Computed values

| Compound | Case | Functional | Remark | E<sub>B</sub>(Ir 4f7/2) (E<sub>F</sub> = 0, calibrated to one experimental line) [eV] | Ir 4f7/2 CLS relative to the substrate component [eV] | Ir 4f7/2 CLS in the initial-state approximation, relative to the substrate peak [eV] | Final-state relaxation term in BE(Ir 4f7/2) − BE(substrate Ir 4f7/2) [eV] |
|---|---|---|---|---|---|---|---|
| Ir(111), with a quarter layer of O in fcc hollows (2×2) | surface Ir atom (bonded to 9 Ir, and to C of the adsorbate; 1.1 Å below the adsorbate-free surface's top heavy atom) beside intact adsorbed RuCp2, coverage 0.98 per nm² | r2SCAN ΔSCF on r2SCAN+rVV10 geometries | its lab check passed, but had no case like this; partly dissociated, with a bond stretched by over 18% | 60.48 | -0.33 | -0.52 | 0.19 |